First-principles data

Sr8N4S(311) surface [F-43m], top layer a half-occupied layer of Sr, then Sr and Sr, from the bulk band edges by HSE → electron affinity (EA) 1.34 eV